Al3GaIn2P6 [#157] was studied in r2SCAN, where its direction-averaged hole mass m_h (harmonic mean) equals 0.334 m_e.
Sc4GaN5 [Immm] was studied in rev-vdW-DF2 (remark: doubtful: it includes the strain energy of another functional's geometry), where its E_form equals -1.7 eV atom⁻¹.
Within SCAN, Co2CuGe4MnSc2 [#21] is found to have an electronic density of states near the Fermi level (within about 0.2 eV) of 0.402 states/eV per atom, a degree of spin polarisation around E_F of -9.10 % and a largest atomic spin magnetic moment of 3.429 Bohr magnetons.
AlRhZn2 [#119] was studied in r2SCAN, where its product of resistivity and electron mean free path in the ab plane equals 11.30 10⁻¹⁶ Ω m² and its (ρλ)_c equals 17.98 10⁻¹⁶ Ω m².